Calculated properties

DFT-LDA predicts that a parallel bilayer of InSe in AbbA AbbA stacking (anion positions in capital letters, lowest atomic plane first) (remark: not checked against measurements) has an E − E(AbbA BccB) of 81.41 meV per unit cell and an interlayer spacing d (between the facing atomic planes) of 3.708 Å.